First-principles data

Calculations on an In atom (neighbours O at 2.07, 2.11, 2.15, 2.16 and 2.21 Å; nearest metal Ga at 2.98 Å; 7.3 Å from the defect) at an O vacancy holding two H (charge +1; as one H on metal and a hydroxyl; the missing O was bonded to 1 In, 1 Ga and 1 Zn; nearest metals Ga at 1.7 Å, Zn at 2.0 Å, Zn at 2.9 Å, In at 3.0 Å and In at 3.6 Å) in low-density amorphous InGaZnO₄ (5.24 g/cm³) with LAK on r2SCAN geometries (remark: a learned potential made the glass) yield a net s spin on the atom (in its PAW sphere) of 0.003 electrons, a net p spin on the atom (in its PAW sphere) of 0.000 electrons and a net d spin on the atom (in its PAW sphere) of 0.000 electrons.